With M06-SX, we obtain for MnPdSeS3 [Cm] a largest on-site spin moment of 3.741 μB.

With DFT (r2SCAN), we obtain for β-O [R-3m] a largest on-site spin moment of 0.598 μB.

Calculations on KVSe2O8 [C2/m] with sX-LDA yield a largest on-site spin moment of 1.925 μB.

Calculations on Gd3Fe5O12 [Ia-3d] with mTASK yield a largest on-site spin moment of 6.780 μB.

Calculations on DyCu2Si2 [I4/mmm] (+1% uniaxial strain along [001]) with PBEsol+SOC yield a largest on-site spin moment of 4.566 μB. When unstrained DyCu2Si2 (I4/mmm) is measured, the ordered moment is 8.3 μB (for Dy).

Calculations on CoGaB2O6 [R-3] (spins ferromagnetic) with hybrid DFT (HSE06) yield a largest on-site spin moment of 3.214 μB.

Calculations on Sc3CrN4 [P2/c] with hybrid DFT (HSE06) (remark: not the ground state) yield a largest on-site spin moment of 2.851 μB.

With hybrid DFT (HSE06), we obtain for MgVF6 [C2/m] (C2/m configuration, 56% heteroatomic pairs) a largest on-site spin moment of 0.823 μB and an E − E(C2/m order, 100% unlike pairs) of 80.65 meV atom⁻¹.